First-principles data

B2GP-PLYP-D3(BJ)//ωB97X-D3(BJ) gives dissociative ionization of gaseous Ni(OH)2 by electron impact to give Ni(OH) + OH⁺ + 2 e⁻ (remark: not checked against measurements; spin-contaminated; an electronic state is unsure) a thermochemical onset at 0 K of 17.36 eV. HSE06 on r2SCAN+rVV10 geometries gives wurtzite-type GaN with lutetium substituted on 16.7% of the cation sites (film orientation (0001), +1% biaxial strain, Ga40Lu8N48 simulation cell, one quasi-random structure) (remark: this method missed its lab check) a computed band gap (counting any defect levels) of 3.10 eV. PBEsol ΔSCF on r2SCAN+rVV10 geometries predicts that a C atom (bonded to 2 C and O, and to Ta of the surface) of intact adsorbed acetylacetone (enol) on bare, distorted (100) surface of cubic TaN (at a coverage of 0.65/nm²) (remark: its lab check passed, but had no case like this; the thin slab distorts; the surface is metastable, as it has a lower form; the slab is probably too thin, so it may be 0.4 eV off; at best metastable, as a reacted form is lower) has a C 1s BE (vs. EF, one-point calibration to experiment) of 285.82 eV. B2GP-PLYP-D3(BJ)//ωB97X-D3(BJ) predicts that the gas-phase dissociation Al(iPr)3 → Al(iPr)2 + iPr (remark: not checked against measurements) has a bond dissociation energy at 0 K of 2.96 eV. ωB97M-V/SMD//B3LYP-D4 with no outer waters predicts that the aqueous conversion of [TiO(C2H2O4)(H2O)4]²⁺ (distorted octahedral, singlet, ligand bound by 1 carboxyl O, protonated at carboxyl O ×2) to [Ti(C2HO4)(OH)(H2O)3]²⁺ (octahedral, singlet, ligand bound by 2 carboxyl O, protonated at carboxyl O) (balanced by liquid water; ligand, in any protonation state: oxalate) (remark: not checked against measurements) has a standard free energy change ΔG° at 25 °C of 7.7 kJ mol⁻¹. PBE0-D3(BJ) on r2SCAN+rVV10 geometries gives the reaction Si-O + H2 → Si-H + H-O of one molecule with one Si-O bond in amorphous phase of HfSiO4 (site selected for a low-lying product state, Si–O distance 1.6 Å, first shell of 4 O for the attacked Si and 2 Si for the leaving O, Si–O–Si = 130°) (remark: the same calculation in r2SCAN+rVV10 missed its lab check on reaction energies; a learned potential made the glass; the search is unsure in glasses with a metal; the attacked bond doesn't fully break) an energy of reaction from the separated gas molecule and glass, negative when energetically favored of 0.06 eV. DFT (r2SCAN) predicts that Ti on Al's site paired with one Al vacancy in Al2Ti (Cmmm) (in the setting with a < b) (remark: not checked against measurements; uses lower magnetic states in which it wasn't relaxed) has a ΔVm along a of 2.3 Å³, a harmonic transition state theory (hTST) attempt frequency for jumps along a of 6.9 THz and an imaginary mode frequency at the transition state (absolute value), hop along a of 4.9 THz. optB88-vdW//rev-vdW-DF2 predicts that PF3(a) → PF2(a) + F(a) on the Si-terminated (111) face of CoSi2 (remark: not checked against measurements) has an energy of reaction with all species adsorbed separately of 0.05 eV.